{"formula": "MnFe2Cd", "sg": "P4/mmm", "xc": "r²SCAN", "N(E) within ~0.2 eV of E_F [states/eV per atom]": 0.743, "average band velocity magnitude at E_F [10⁵ m/s]": 3.243, "spin polarization near E_F [%]": -54.85, "Hill-averaged shear modulus G_H [GPa]": 47.68, "Hill Young's modulus E_H [GPa]": 123.0, "elastic tensor component C11 [GPa]": 128.8}
{"formula": "Nb3Mo2Ru5", "sg": "P4/mmm", "xc": "HSE", "N(E) within ~0.2 eV of E_F [states/eV per atom]": 0.841}
{"formula": "TaMo2W3Al2", "sg": "C2, monoclinic", "xc": "rev-vdW-DF2", "N(E) within ~0.2 eV of E_F [states/eV per atom]": 0.311}
{"formula": "cadmium(II) oxide", "sg": "Fm-3m, cubic", "xc": "DFT-LDA", "N(E) within ~0.2 eV of E_F [states/eV per atom]": 0.235, "average band velocity magnitude at E_F [10⁵ m/s]": 2.385}